Simulation summary

formula  system  functional  remark  ¹⁷O QCC (C_Q) [MHz]
low-density a-InGaZnO4 (ρ = 4.75 g/cm³)  O atom (bonded to 1 In, 1 Ga and 2 Zn at 1.89 to 2.13 Å), pristine, quenched model 1  HSE06 on r2SCAN geometries  such values missed their lab check; a learned potential made the glass  3.21